Calculations on CH2CHCH* → CHCHCH* + H* on the Si-terminated C54-TiSi2(111) surface with RPBE//rev-vdW-DF2 (remark: the surface itself rearranges) yield a barrier height from the adsorbed reactant to the transition state of 0.89 eV.

Calculations on the gas-phase reaction AuCl(NH3) → AuCl + NH3 with a collision-limit estimate on PBE0-D3(BJ) (remark: not checked against measurements) yield a log10(k∞,max/s⁻¹) at 200 °C of -3.6, a log10(k∞,max/s⁻¹) at 300 °C of 0.1 and a log10(k∞,max/s⁻¹) at 400 °C of 2.6.